When an As antisite on the Ga site next to a substitutional Be impurity at the Ga site (As_{Ga}–Be_{Ga}) in cubic GaAs (charge 0, spin 1/2, about Cs symmetry, nucleus: As with 3 Ga at 2.48 to 2.49 Å and 1 As at 2.52 Å, 4.13 Å from the atom with the most spin, mean of 2 alike) is calculated with PBEsol on HSE06 geometries (remark: the isotropic part lacks core polarization; in a test radical the isotropic part was over 25% off the all-electron value), the ⁷⁵As isotropic hyperfine coupling constant a_iso is 86.2 MHz and the ⁷⁵As anisotropic hyperfine constant b (A∥ = a + 2b) is 37.9 MHz.